First-principles data

* ordered In0.6Ga0.4As0.2Sb0.8 in P1, No. 1: r2SCAN length of lattice vector a 4.444 Å, lattice constant b 6.316 Å, lattice constant c 11.74 Å